Simulation summary

r2SCAN run on Hf12N13 (space group P31m) finished: density = 12.89 g/cm3, formation energy with respect to competing phases = 17 meV atom⁻¹, crystal binding energy relative to isolated atoms = 7.44 eV/atom, total DOS at the Fermi energy = 0.20 per eV per atom
r2SCAN+U+rVV10 run on CuSiO3 (copper metasilicate) (space group P2/m) finished: density = 3.90 g/cm3, formation energy with respect to competing phases = 54 meV atom⁻¹
r2SCAN+U+rVV10 run on NaNi3O6 (space group C2/m) finished: V/N = 11.2 Å^3/atom
r2SCAN+rVV10 run on Sb7Te (space group R-3m) finished: net spin moment = 0.00 μB/atom